Calculated properties

At the HSE06 hybrid DFT level, Y_Zr in monoclinic ZrO2 [No. 14] (charge 0, spin 1/2, about C1 symmetry, nucleus: O with 2 Zr at 2.17 to 2.19 Å and 1 Y at 2.37 Å, with the most spin) (remark: a lower, rearranged state exists) shows a ¹⁷O Fermi contact term of -42.9 MHz, an anisotropic ¹⁷O hyperfine coupling constant b (A∥ = a + 2b) of -121 MHz, a ¹⁷O NQCC of -14.8 MHz, an asymmetry parameter η of 0.26, an atomic spin population (Voronoi partitioning) of 0.825 electrons and a local s-channel spin population (PAW-sphere projection) of 0.011 electrons.
According to GGA-PBEsol, the band of the Si-O stretch of O bonded to Hf and Si (mixed with the symmetric Hf-O stretch of O bonded to Hf and Si; motion of the slab's own bonds; the higher in wavenumber of 2 such; one mode per cell) at the reacting site before the step (O)2HfCl2* + H2O → (O)2HfCl(OH)* + HCl (earlier: HfCl4 binds at O-H and loses Cl as HCl, then the grafted group loses Cl as HCl to another O-H) on amorphous SiO2 with 4.1 OH per nm² (1.5 nm² cell) (remark: such values missed their lab check in r2SCAN+rVV10; one small patch, and a learned potential made the glass) has a harmonic wavenumber of 1089 1/cm.